Simulation summary

Pt2Ga3Ge (Pnma) by r2SCAN, for the best-conducting or the mean polarisation (remark: above a zero of ε1 at 5.60 eV that is too damped to count) => energy of the lowest plasmon for the best-conducting or the mean polarisation 15.64 eV
Rb6GaP2 (Ibam), wavelength: 555, thickness: 200 by r2SCAN, for the best-conducting or the mean polarisation => energy of the lowest plasmon for the best-conducting or the mean polarisation 1.29 eV
NiCu3Ga4Al4 (R-3m) by r2SCAN, for the best-conducting or the mean polarisation (remark: above a zero of ε1 at 2.27 eV that is too damped to count) => energy of the lowest plasmon for the best-conducting or the mean polarisation 15.08 eV
Bi7Ga2O11 (Aem2), wavelength: 555, thickness: 200 by r2SCAN, for the best-conducting or the mean polarisation => energy of the lowest plasmon for the best-conducting or the mean polarisation 1.02 eV
Li2BaCd4 (I4/mmm) by r2SCAN, for the best-conducting or the mean polarisation => energy of the lowest plasmon for the best-conducting or the mean polarisation 8.38 eV
Pt12Ga3Sb (P4/mmm) by r2SCAN, for the best-conducting or the mean polarisation (remark: above a zero of ε1 at 0.47 eV that is too damped to count) => energy of the lowest plasmon for the best-conducting or the mean polarisation 23.54 eV
CaLa4O6 (C2/m) by r2SCAN, for the best-conducting or the mean polarisation => energy of the lowest plasmon for the best-conducting or the mean polarisation 2.03 eV
Li5Ti8O16 (R-3m) by r2SCAN, for the best-conducting or the mean polarisation => energy of the lowest plasmon for the best-conducting or the mean polarisation 1.74 eV